Task: estimate the DFT (r2SCAN) result for SrNiSn in C2/m.
Answer: unit-cell parameter b 4.402 Å, unit-cell edge length c 5.686 Å and average distance from Sr to the nearest atom 2.906 Å